Computed values

Cs4ZnCdSb2H2 in Pm, -1% uniaxial strain along [001] by hybrid DFT (HSE06) -> maximum first-shell bond length around cadmium 1.872 Å
RbPbBr₃ in Pnma, using the CsPbBr₃ cell parameters by DFT-PBEsol -> effective mass of electrons 0.59 m_0
BaAl₂In₂O₇ in P6₃/m, under 4.5 GPa pressure by DFT (r2SCAN) (remark: doubtful) -> harmonic average of the effective mass of holes over crystal directions 1.933 m_0
InAl4As4Sb in I-4m2, +2.4% biaxial strain in the (001) plane by LAK -> harmonic average of the effective mass of holes over crystal directions 0.245 m_0
Co3Ag7 in C2/m by DFT-PBEsol -> average of the 12 shortest interatomic distances from the Ag site 2.785 Å
NpS2 in P4/nmm by PET-OMat-S (machine-learned potential) (remark: without LO-TO splitting) -> maximum zone-center phonon frequency (no LO-TO splitting) 276 1/cm
FeB₄ in Pnnm by M11-L -> electronic DOS in a window of about ±0.2 eV centered on the Fermi energy 0.324 states/eV per atom
W₂CoAg in Pmm2, under 8 GPa pressure by vdW-DF -> computed VBM–CBM gap 0.0 eV
YbAg₂ in Fd-3m by DFT-PBEsol (remark: doubtful: two programs disagree under PBEsol) -> electronic DOS in a window of about ±0.2 eV centered on the Fermi energy 0.656 states/eV per atom
ZrPd₅Ga in P4/mmm by hybrid DFT (HSE06) -> second-order elastic constant C33 217.2 GPa, second-order elastic constant C44 78.80 GPa, Voigt-Reuss-Hill Poisson ratio ν_VRH 0.325, isotropic aggregate VP 4.933 km s⁻¹, transverse sound velocity vt of the polycrystalline aggregate 2.511 km s⁻¹, elastic-constant Debye temperature TD 332.1 K
YVOSe₂ in C2/m, FM ordering by BEEF-vdW -> computed VBM–CBM gap 0.0 eV
MoPt in Pmma, +3% biaxial strain parallel to (001), zero out-of-plane strain by PET-MAD-S 1.6 (machine-learned potential) -> total energy per atom referenced to zero strain 52.77 meV atom⁻¹, ⟨σ∥⟩ (tension positive) 17.76 GPa